rev-vdW-DF2 run on reaction Pt(Cp)* + O* → Pt* + cyclo[CH(O)CHCHCHCH]* on Pt(111) (remark: the saddle is only one stage's, and another may be higher; a much lower path may exist; DFT didn't follow the whole path) finished: TS Pt···C distance (bond cleavage) = 2.13 Å, d(C–O) at the transition state for the incipient bond = 2.05 Å, transition-state imaginary-mode wavenumber with immobile slab atoms, sign dropped = 239 cm^-1, net adsorbate charge at the transition state from Bader analysis = -0.36 e, ZPE correction to the forward barrier = -0.04 eV